DFT results

formula  symmetry  theory  result
monoclinic HfZrTiNi2Pd2As4  Pm  r2SCAN meta-GGA  elastic constant C11 204 GPa; elastic constant C12 105 GPa; elastic constant C13 90.7 GPa; elastic constant C22 218 GPa; elastic constant C23 108 GPa; elastic constant C33 253 GPa
monoclinic C2H6Br2S  P2_1/c  r²SCAN+rVV10  elastic constant C46 -0.7 GPa